DFT results

Task: estimate the G0W0@r2SCAN (with r2SCAN's spin-orbit coupling added) result for Mg2RuCl6 (No. 148).
Answer: calculated spin-orbit-corrected G0W0 minimum direct gap 4.19 eV and calculated G0W0+SOC direct–fundamental gap difference 0.00 eV

Task: estimate the G0W0@r2SCAN, with the vacuum from r2SCAN result for the (0001) surface of LiTlBa2Mg4W2O8(PO4)4 (R3).
Answer: IP (G0W0) 11.02 eV and EA (G0W0) 6.32 eV